Computed values

MoFCl3⁺ formation from gas-phase MoF2Cl3 (e⁻ + MoF2Cl3 → MoFCl3⁺ + F + 2e⁻) by B2GP-PLYP-D3(BJ)//ωB97X-D3(BJ) (remark: not checked against measurements) → thermodynamic threshold (T = 0 K) 12.35 eV
Co_1 on Cu(100), adsorption only, no surface reaction by RPBE (remark: the same calculation in r2SCAN+rVV10 missed its lab check) → energy required to remove the adatom from the surface to vacuum as a free atom 2.61 eV
low quartz (SiO2), N–B complex (N_O–B_Si), charge +1, C1 symmetry, local vibrational mode: the highest of 3 by r²SCAN (remark: its lab check passed, but had no case like this) → mode frequency (harmonic) 1508 cm⁻¹, harmonic local-mode frequency with boron-10 substituted for the defect's boron-11 atom 1556 cm⁻¹
gaseous BiMe, name: methylbismuth by ωB97M-V without VV10//ωB97X-D3(BJ) → electric dipole moment 0.20 D
freestanding Hf0.5Zr0.5O2 membrane with (111) faces and 3 cation layers, derived from the polar oIII polymorph (Pca2_1), P ∥ c, alt. Hf/Zr planes, O swapped for 2 F on both sides, 4× per side per 45 Å² by r2SCAN+rVV10 (remark: not checked against measurements; it may have no barrier to the lower form; only metastable) → ⟨M–O⟩ bond length of 3-coordinated O at the negative polar (P⁻) termination 2.07 Å, mean net atomic charge from Bader analysis for oxygen bonded to 3 cations on the face at the negative end of the polarisation -1.30 e, ⟨M–O⟩ bond length of 4-coordinated O at the negative polar (P⁻) termination 2.26 Å, mean net atomic charge from Bader analysis for oxygen bonded to 4 cations on the face at the negative end of the polarisation -1.35 e
low-density a-InGaZnO4 (ρ = 4.75 g/cm³), O atom (bonded to 1 In, 1 Ga and 2 Zn; 2.60 Å from the defect) at an O vacancy holding two H (charge +2; as one H on metal and a hydroxyl; the missing O was bonded to 2 In, 1 Ga and 1 Zn; nearest metals Ga at 1.9 Å, In at 2.2 Å, In at 2.6 Å, Zn at 2.6 Å and Zn at 3.5 Å) by r²SCAN (remark: not checked against measurements; a learned potential made the glass; without the cell's charged background, about 0.2 eV higher per unit of positive charge; with the core hole its sign may differ) → initial-state oxygen 1s core-electron binding energy minus its mean value in the film without defects 0.83 eV, initial-state O 1s core-level binding energy shift relative to the same atom in the defect-free structure 0.53 eV
RuSi [Pm-3m], free-standing 0.43 nm diameter [111] nanowire, 6 atoms per repeat, as Ru3Si3 by r²SCAN (remark: magnetic here, unlike the bulk, perhaps spuriously) → largest atomic moment, m_max 0.60 μB, minimum atomic magnetic moment m_min (negative when opposite to the largest moment) -0.04 μB, sum of local magnetic moments per 6-atom cell 1.68 μB
amorphous Al2O3 surface with an OH density of 7.2 nm⁻², tetrakis(dimethylamido)molybdenum adsorbed on a full inhibitor layer of (dimethylamino)trimethylsilane (bound by SiMe3(NMe2) + H* → SiC3H9* + C2H7N; 2.7 per nm²), A = 1.11 nm² per cell by transition-state theory on r2SCAN+rVV10 (remark: not checked against measurements; one patch of a glass that a learned potential made; the slab has a lower form; with estimated vibrations) → log10 of the rate coefficient for molecular desorption in s⁻¹ at 150 °C 12.1
amorphous 1:1:2 indium-gallium-zinc oxide, O atom (neighbours Zn at 1.90 Å (which has 2 O), Ga at 1.97 Å (5 O), Zn at 2.07 Å (3 O), Zn at 2.16 Å (5 O); 2.45 Å from the defect) at an O vacancy holding one H (charge 0; as H on metal; the missing O was bonded to 1 Ga and 3 Zn; nearest metals Zn at 1.8 Å, Ga at 1.8 Å, Zn at 2.9 Å, Zn at 3.4 Å and Zn at 3.4 Å) by HSE06 on r2SCAN geometries (remark: a learned potential made the glass; this form is never the stable one in HSE06) → s-orbital spin population in the atom's PAW sphere 0.004 electrons, atomic p spin population (PAW sphere) 0.043 electrons
pristine Co(0001), reaction Ru(EtCp)2 → Ru(EtCp)* + EtCp* (Ru(EtCp)2 = bis(ethylcyclopentadienyl)ruthenium) at a full inhibitor layer of bis(dimethylamino)dimethylsilane (bound by SiMe2(NMe2)2 → SiC6H17N2* + ½ H2; 0.7 per nm²), A = 1.47 nm² per cell by r2SCAN+rVV10 (remark: not checked against measurements; from a constrained structure, not a true saddle; the inhibitors move aside, over an unknown barrier) → E_TS relative to the separated reactants -0.56 eV, shift of the transition-state energy by the inhibitor, inhibited less uninhibited surface, each at its best site 0.06 eV
amorphous form of Ga2O3, O atom (bonded to 3 Ga; to 4 Ga without the defect; 3.52 Å from the defect) at interstitial H (charge -1; as a hydroxyl; nearest metals Ga at 2.0 Å, Ga at 2.5 Å, Ga at 2.5 Å, Ga at 3.1 Å and Ga at 3.7 Å) by LAK on r2SCAN geometries (remark: such values missed their lab check; a learned potential made the glass; metals trap two of the electrons, and in HSE06 such forms are almost never as stable as charge +1) → oxygen-17 quadrupolar coupling C_Q 3.74 MHz
monoclinic polymorph of HfO2 (space group P21/c), epitaxially strained to the (011) plane of the polar phase at +1% biaxial strain, in its own lowest-energy orientation by r2SCAN+rVV10 → crystal volume per cation-sublattice site 34.06 Å³, σ_∥ (mean in-plane stress, tensile positive) -0.6 GPa
bixbyite In2O3 [Ia-3, no. 206], In monovacancy, 6-coordinate In site, mean In–O bond length 2.19 Å, spin-only moments 3 μB (charge +2) and 2 μB (charge +1) by DD-r2SCAN (remark: the same atoms are lower as another defect; the spin is unsure; from an extrapolated curve; such barriers missed their lab check, and real ones can be far lower) → classical barrier for electron capture at charge state +2 (configuration-coordinate diagram) 0.30 eV
amorphous Ga-Zn oxide (Ga:Zn = 1:2), Zn atom (bonded to 4 O; 2.52 Å from the defect) at an O vacancy holding one H (charge +1; as H on metal; the missing O was bonded to 4 Zn; nearest metals Zn at 1.8 Å, Zn at 2.0 Å, Zn at 2.5 Å, Zn at 3.0 Å and Ga at 3.0 Å) by r²SCAN (remark: not checked against measurements; a learned potential made the glass; without the cell's charged background, about 0.2 eV higher per unit of positive charge; with the core hole its sign may differ) → initial-state zinc 1s core-electron binding energy minus its mean value in the film without defects 0.16 eV, initial-state Zn 1s core-level binding energy shift relative to the same atom in the defect-free structure 0.30 eV
WFCl⁺ formation from gas-phase WF2Cl (e⁻ + WF2Cl → WFCl⁺ + F + 2e⁻) by B2GP-PLYP-D3(BJ)//ωB97X-D3(BJ) (remark: not checked against measurements) → thermodynamic threshold (T = 0 K) 13.75 eV
freestanding HfO2 membrane with (001) faces and 6 cation layers, derived from the polar oIII polymorph (Pca2_1), polar axis c, 1×2 cell, with 2 × (OH⁻ added on the positive face and H⁺ added on the negative face), doped with 1 Al for Hf and 1 interstitial H per 52 Å² cell, dopants in the outermost cation layer at the polarization's negative face by r2SCAN+rVV10 (remark: not checked against measurements; sensitive to the arrangement of H) → vacuum-level step change ΔΔE_vac (doped minus undoped, positive minus negative side of the polarisation) -1.19 eV
AlCl3 on bare Si(111)-(2×2) featuring adatoms and rest atoms, molecularly adsorbed at 0.65 per nm² by r2SCAN+rVV10 → shortest Al(adsorbate)-Si(surface) bond length 2.47 Å, largest adsorption-induced change in Al-Cl bond length 0.077 Å
ligand-exchange equilibrium [Hf(OH)2(H2O)6]²⁺ + H2O2 ⇌ [Hf(HO2)(OH)(H2O)5]²⁺ + 2 H2O in water, ligand, in any protonation state: peroxide by LC-ωPBE-D3(BJ)/SMD//B3LYP-D4 with no outer waters (remark: not checked against measurements, and ωB97M-V/SMD's mean absolute error on binding constants is 8.1 log units) → log K value for the reaction at 25 °C 4.4
CH3N adsorbed on Al-terminated γ-TiAl(110) by rev-vdW-DF2 → net QTAIM charge on the adsorbate -1.52 e, ΔWF on adsorption, 1.37 nm² per adsorbate -0.25 eV, ω_max of the adsorbate (harmonic) 2949 cm⁻¹
amorphous Si3N4 with 4.3 NH2 and 4.3 NH per 100 Å² of surface, reaction Ta(NtBu)(NMe2)3 → TaC10H27N4* (in which the surface's N-Si bond parts; Ta(NtBu)(NMe2)3 = (tert-butylimido)tris(dimethylamido)tantalum), A = 1.16 nm² per cell by optB88-vdW//r2SCAN+rVV10 (remark: r2SCAN+rVV10 missed its lab check on barriers; crowded by its periodic images; its edge-sharing tetrahedra may be unusually reactive; one patch of a glass that a learned potential made; the slab has a lower form) → energy barrier with respect to the adsorbed state 1.27 eV
gaseous PBr2, name: phosphorus dibromide by ωB97M-V without VV10//ωB97X-D3(BJ) (remark: not checked against measurements) → electronic contribution to the mean static polarizability 10.6 Å³
monoclinic ZrO2, Cu-for-Zr substitution, charge -2, spin 1/2, about C1 symmetry, nucleus: O with 1 Cu at 1.96 Å and 3 Zr at 2.13 to 2.25 Å, 1.96 Å from the atom with the most spin by PBEsol on HSE06 geometries → Fermi contact hyperfine coupling a_iso of ¹⁷O -33.0 MHz, ¹⁷O dipolar hyperfine coupling T (A∥ = a_iso + 2T) -11.4 MHz, nuclear quadrupole coupling constant of ¹⁷O -1.98 MHz, local spin population from Voronoi analysis 0.069 electrons
the gas-phase dissociative electron attachment e⁻ + SnOBr2 → SnOBr⁻ + Br by B2GP-PLYP-D3(BJ)//ωB97X-D3(BJ) (remark: not checked against measurements) → thermodynamic threshold (T = 0 K) -1.00 eV
HfO2 in the antipolar Pbca structure, dual-substituted on the cation sublattice with 6.25% Lu and 6.25% Ta, cell and ions relaxed to zero stress, single Hf28Lu2Ta2O64 SQS cell by HSE06 on r2SCAN+rVV10 geometries (remark: not checked against measurements) → relative energy with respect to the ferroelectric Pca2_1 phase -12.8 meV per formula unit